First-principles data

## SiH3SiH adsorbate on NiSi2(111), Si-terminated
r2SCAN+rVV10//rev-vdW-DF2 results
remark: the same calculation in rev-vdW-DF2 missed its lab check
E_f (vs. SiH4(g), H2(g)): -0.54 eV

## amorphous hydrogenated silicon carbide (a-SiC:H) containing 42 at.% hydrogen (Si40C44H60 model), reaction Si-CH3 + NH3 → Si-NH2 + CH4 of one molecule with one Si-CH3 bond, at one 1.87 Å bond picked for a low transition state, with the attacked Si bonded to 1 H and 3 C, and the leaving C to 3 H and 1 Si at angles of 107°, 112° and 114° to the bond
transition-state theory on r2SCAN+rVV10 results
remark: not checked against measurements; the glass is a bond-switching model; no tunnelling or back reaction
log10(A/s⁻¹) at 900 °C (ZPE term included in A): 12.7

## hexagonal tantalum nitride (TaN) in P-6m2, Ru diffusing by the vacancy mechanism, on Ta's site, paired with a vacancy of Ta
DFT (r2SCAN) results
remark: not checked against measurements
solute–vacancy binding enthalpy at 0 K (positive when the pair is bound): 1.22 eV

## O(2×1)/Mo(110) with threefold-hollow adsorption at θ_O = 0.5, Cl atom (bonded to 3 Mo of the surface) of the adsorbed product of the step TiCl4 → TiCl3* + Cl*, coverage 0.89 per nm²
PBEsol ΔSCF on r2SCAN+rVV10 geometries results
remark: its lab check passed, but had no case like this; the product may have lower forms
chlorine 2p3/2 electron binding energy below the Fermi level after calibration against a single experimental peak: 198.95 eV

## B-tantalum pentoxide, interstitial N
DFT (r2SCAN) results
remark: this charge state isn't settled
Bader charge of the N atom in charge state +3: 0.61 e
Bader charge of the N atom in charge state 0: -0.51 e
Bader charge of the N atom in charge state -1: -0.90 e
Bader charge of the N atom in charge state -3: -1.49 e

## Pd2Al in Pnma, r2SCAN structure, axes b < a < c
LAK + Boltzmann transport with a constant relaxation time results
remark: the same calculation in r2SCAN missed its lab check on Hall coefficients for a constant mean free path; the mean Hall coefficient's sign depends on the scattering that is assumed
295 K ordinary Hall coeff. (low field, B along a, − for electrons, + for holes): 1.78 ×10⁻¹⁰ m³/C
initial slope dρ_H/dB of the ordinary Hall resistivity for B ∥ b at 295 K (negative if electron-like): -0.510 ×10⁻¹⁰ m³/C
low-field ordinary Hall coefficient RH at 295 K for B ∥ c: 1.81 ×10⁻¹⁰ m³/C
ordinary ⟨RH⟩ (295 K, B → 0, orientation average): 1.02 ×10⁻¹⁰ m³/C

## a-In–Ga–Zn–O with cation ratio In:Ga:Zn = 5:1:6, O atom (bonded to 1 In, 1 Ga and 1 Zn; 2.96 Å from the defect) at an O vacancy holding one H (charge +1; as H on metal; the missing O was bonded to 1 In, 1 Ga and 1 Zn; nearest metals Ga at 1.8 Å, In at 2.0 Å, Zn at 2.8 Å, In at 3.4 Å and Zn at 3.7 Å)
HSE06 on r2SCAN geometries results
remark: such values missed their lab check; a learned potential made the glass
¹⁷O C_Q: 4.12 MHz

## a-SiCN:H with 39 at.% H (modeled as Si36N22C28H54), reaction Si-H + H2O → Si-OH + H2 of one molecule with one Si-H bond, at one 1.5 Å bond picked for a low transition state, with the attacked Si bonded to 1 H, 1 N and 2 C, and the leaving H to 1 Si
r2SCAN on r2SCAN+rVV10 geometries results
remark: not checked against measurements; the glass is a bond-switching model
energy of the pre-reaction complex relative to the gas-phase molecule and the bare glass: -0.31 eV

## vacant Ga site holding 2 added H near the interface between amorphous Al2O3 and the amorphous InGa3Zn2O8 beneath it, 2.2 Å into the amorphous InGa3Zn2O8 from interface 1
DFT (r2SCAN) results
remark: one site in one model; includes a wider rearrangement of the stack; not checked against measurements
BE (positive if bound) vs. 2 separate interstitial H 5.5 Å into a-InGa3Zn2O8, EF set at the a-InGa3Zn2O8 VBM: -0.31 eV

## α-cristobalite SiO2(101) with single silanols (one OH per surface Si) at 4.9 per nm², reaction O-MoOCl3* + H2O → O-MoCl3(OH)2* (addition across a double bond; following O-H* + MoOCl4 → O-MoOCl3* + HCl; the grafted Mo is bonded to one O of the surface), 1.63 nm² cell
rev-vdW-DF2//r2SCAN+rVV10 results
remark: not checked against measurements
adsorption energy prior to reaction, negative for binding: -0.84 eV
overall reaction energy, from the separated reactants to the product: 0.15 eV
E(product, best site found) − E(separated reactants): 0.07 eV

## otherwise H-terminated Ge(001)-2×1, band of the Ge-Si stretch of SiH3 bonded to Ge (2 modes per cell) at the reacting site after the step Si2H6(g) → SiH3* + SiH3* (at the two atoms of one dimer (bare Ge and bare Ge)), 2.6 nm² cell
r2SCAN+rVV10 results
remark: not checked against measurements; this method's intensities are noisy on Si and Ge, and weak ones by twofold or more; the product may have lower forms
IR band intensity per simulation cell (electric field along the surface normal): 0.0 km/mol

## the gas-phase reaction SiF2(CH3)2 → SiF2(CH2)(CH3) + H
a collision-limit estimate on ωB97M(2)//PBE0-D3(BJ) with Lindemann falloff results
remark: not checked against measurements
log10 of the upper-bound first-order rate constant (s⁻¹) at 300 °C under 100 Pa of N2: -21.8

## amorphous In-Zn oxide (In:Zn = 1:2), In atom (with a share of the trapped electrons; neighbours O at 2.07, 2.18 and 2.22 Å; nearest metal In at 2.84 Å; 1.69 Å from the defect) at an O vacancy (charge 0; the missing O was bonded to 4 In; nearest metals In at 1.7 Å, In at 1.8 Å, In at 2.5 Å, Zn at 2.9 Å and In at 2.9 Å)
HSE06 ΔSCF on r2SCAN geometries results
remark: not checked against measurements; a learned potential made the glass; includes a lasting rearrangement of the glass
ΔBE(In 3d) relative to the In mean in the defect-free film: -0.16 eV

## gaseous NbOCl2, name: dichlorooxoniobium
r2SCAN-D4//ωB97X-D3(BJ) results
remark: not checked against measurements
first vertical ionization energy: 8.92 eV
adiabatic ionization potential: 8.53 eV
vertical electron affinity EA_v: 1.74 eV

## gas-phase reaction Ti(NMe2)3(NEt2) → Ti(NMe2)3 + NEt2
a collision-limit estimate on CCSD(T)//PBE0-D3(BJ) results
remark: not checked against measurements
log10(k∞,max/s⁻¹) at 200 °C: -18.8
log10(k∞,max/s⁻¹) at 300 °C: -12.1
log10(k∞,max/s⁻¹) at 400 °C: -7.3

## C in Fd-3m, in tension along [221], other stresses relaxed
DFT (r2SCAN) results
elastic strain energy per atom under a tensile strain of 13.8%: 281.9 meV/atom
elastic strain energy per atom under a tensile strain of 14.4%: 301.3 meV/atom
elastic strain energy per atom under a tensile strain of 15%: 320.5 meV/atom

## free-standing (001) slab of polar orthorhombic (Pca21) ZrO2 with 2 cation layers, polar axis c, with 1 × (OH⁻ added on the positive face and H⁺ added on the negative face) per 27 Å² cell
r2SCAN+rVV10 results
remark: not checked against measurements; it may have no barrier to the lower form; only metastable
specific surface energy (mean of both faces, relative to the crystal and free H2O at 0 K): 1.29 J/m²
total energy referenced to the bulk monoclinic (P21/c) crystal and isolated H2O molecules at T = 0 K: 1110.3 meV per cation
energy relative to the most stable structure found for this film: 11 meV per cation

## free-standing (110) slab of polar orthorhombic (Pca21) Hf0.5Zr0.5O2 with 3 cation layers, polar axis c, Hf and Zr in alternate planes, bare
r2SCAN on r2SCAN+rVV10 geometries results
remark: not checked against measurements
E_rel of the parent crystal (reference: bulk monoclinic P21/c): 55.3 meV per cation

## GaN (11-20) surface, otherwise clean, reaction CH3* → CH2* + H* (decomposition of an adsorbed fragment; the group's H moves to a surface N atom that is three or more bonds from its site, and its C atom bonds to a surface Ga atom that is two bonds from its site) at two bonded surface atoms (Ga-CH3 and N-H), 1.14 nm² cell
transition-state theory on HSE06-D3(BJ)//r2SCAN+rVV10 results
remark: r2SCAN+rVV10 missed its lab check on barriers; a structure isn't fully relaxed
log k (base 10, s⁻¹), 700 °C: 1.4
log k (base 10, s⁻¹), 900 °C: 3.3
log k (base 10, s⁻¹), 1100 °C: 4.7

## Sr4Ti3O10 (Ruddlesden-Popper), (001) film clamped to the lattice of SrMoO3, space group Aea2, the ideal Ruddlesden-Popper cell's axes a ≤ b, single domain at 0 K and fixed strain
r2SCAN+rVV10 with PBEsol's Born charges and ε∞ results
remark: this method missed its lab check; the cell is polar, so this may be a frozen ferroelectric's response; its symmetry isn't settled
mean static dielectric constant ε0: 88.5
static out-of-plane permittivity: 30.3
zero-frequency relative permittivity along a: 118
static εr along b: 118
c-axis static dielectric constant: 30.3

## the reaction N(CH3)2* + O* → CH3NCH2* + OH* on Cu(111)
r2SCAN+rVV10//rev-vdW-DF2 results
remark: the same calculation in rev-vdW-DF2 missed its lab check
ΔE‡ from the separately adsorbed reactants: 0.97 eV

## C dangling bond (backed by three Si) with added H near the interface of nitrided SiO2 on the polar faces of 4H-SiC, 1.0 Å into the 4H-SiC from interface 2, the C face, (000-1), of 4H-SiC against nitrided SiO2
hybrid DFT (HSE06) results
remark: one site in one model; shallow levels aren't counted; a lower structure may be missing
stable charge state q for all Fermi levels in the 4H-SiC gap: 0.00 e

## bare Mo(110) versus α-cristobalite SiO2(101) with 4.9 single silanols per nm², initial uptake of MoCl5 after the inhibitor aniline (100 Pa; a full layer wherever it stays), precursor at 10 Pa
transition-state theory on r2SCAN+rVV10 (no better than guessing on published processes) results
remark: this method missed its lab check on sticking probabilities; first steps on ideal surfaces, not a film's selectivity; the limits are for a further step that takes 1 s or no time; this approach missed its lab check on selectivity; uptake on hydroxylated cristobalite may be too high
lower limit of log10 of the uptake rate on Mo(110) over that on hydroxylated cristobalite (400 °C): -1.8
lower limit of log10 of the uptake rate on Mo(110) over that on hydroxylated cristobalite (550 °C): -2.1
upper limit of log10 of the uptake rate on Mo(110) over that on hydroxylated cristobalite (400 °C): 0.0
upper limit of log10 of the uptake rate on Mo(110) over that on hydroxylated cristobalite (550 °C): 0.2

## Si(100)-(2×1):H with one H per dimer atom, reaction Si-H* + aniline → Si-NHPh* + H2, 1.18 nm² cell, gas at 10 Pa
transition-state theory on r2SCAN+rVV10 results
remark: this method missed its lab check on sticking probabilities; a lower path may exist; with estimated vibrations
log10 of the net rate per site in s⁻¹ at 150 °C, ignoring competing reactions: -17.5
log10 of the net rate per site in s⁻¹ at 250 °C, ignoring competing reactions: -14.3
log10 of the net rate per site in s⁻¹ at 350 °C, ignoring competing reactions: -12.1
log10 of the net rate per site in s⁻¹ at 450 °C, ignoring competing reactions: -10.5

## gas-phase reaction MoCl6 + H2O → MoCl5(OH) + HCl
transition-state theory on ωB97M-V//PBE0-D3(BJ) results
remark: not checked against measurements; the barrier from the reactants' complex may be much higher
log10(k_obs/s⁻¹) under pseudo-first-order conditions, 100 Pa co-reactant, 200 °C: -3.8
log10(k_obs/s⁻¹) under pseudo-first-order conditions, 100 Pa co-reactant, 300 °C: -2.5
log10(k_obs/s⁻¹) under pseudo-first-order conditions, 100 Pa co-reactant, 400 °C: -1.6

## the aqueous reaction HF + Si(OH)3(SiH2OH) → SiH2F(OH) + SiH(OH)3, undissociated molecules at 1 mol/L in pure water, no explicit solvent
ωB97M-V/C-PCM//B3LYP-D4 results
remark: checked against only a few measurements
ΔG_rxn at 25 °C: -169.9 kJ mol⁻¹

## NH2/NH-terminated β-Si3N4(0001) (6.0 NH2 nm⁻², 6.0 NH nm⁻²), reaction N-H* + SiH3(NSi2H6) → N-SiH2(NSi2H6)* + H2 (first ligand exchange), 1.50 nm² cell
r2SCAN+rVV10 results
new Si-N bond length in the product: 1.70 Å

## an adlayer of CN on Si-terminated CoSi2(111), 1.12 nm² cell
rev-vdW-DF2 results
remark: at best metastable in rev-vdW-DF2
work function for an areal density of 9.9 adsorbates per nm²: 7.76 eV
Δq_Bader per adsorbate (mean, negative for electron gain) at 9.9 nm⁻²: -0.81 e

## chlorine-on-oxygen substitutional defect in InGaZnO4 (amorphous, 3 K/ps cooling), at an O site originally bonded to Ga at 1.85 Å, Zn at 1.96 Å, In at 2.16 Å, In at 2.38 Å
DD-PBE0 results
remark: a learned potential made the glass; not checked against measurements; one site in one model
transition level ε(+/−) measured down from the CBM: -0.35 eV

## LaF3(0001) slab, reaction La(OCH3)* + F* + CH3OH(g) → La(OCH3)2* + HF(g) at a top La atom (originally bonded to 9 F), 1.33 nm² cell
RPBE//r2SCAN+rVV10 results
remark: not checked against measurements
reaction energy of the ligand's uptake: 0.76 eV

## clean (110) surface of tungsten, reaction SiH3(NSi2H6) → SiH2(NSi2H6)* + H*, 1.13 nm² cell
r2SCAN+rVV10 results
QTAIM charge of the reacting Si atom at the transition state: 1.93 e
QTAIM charge of the reacting H atom at the transition state: -0.42 e

## the reaction RuO4* → RuO3* + O* on Ru(0001) precovered with 9.8 O per nm², 1.02 nm² cell
rev-vdW-DF2 results
remark: the saddle has no imaginary mode on a rigid slab; the layer rearranges into a higher form than its reference, and a lower one may exist
Ru–O distance in the transition state, breaking bond: 2.20 Å
net Bader charge on the adsorbate in the activated complex: -1.39 e
zero-point energy contribution to the forward activation barrier: -0.02 eV